Simulation summary

wurtzite ZnS [P63mc], +1.6% uniaxial strain along [11-20] by PBEsol => energy relative to the unstrained cell 1.316 meV/atom, uniaxial stress, positive in tension 1.459 GPa
trigonal WCrN2 [P3m1] by r²SCAN => density of states within about 0.2 eV of the Fermi level 0.288 states/eV per atom, mean Fermi velocity 3.333 10⁵ m/s, spin polarisation near the Fermi level 48.23 %, largest spin moment on one atom 2.166 μB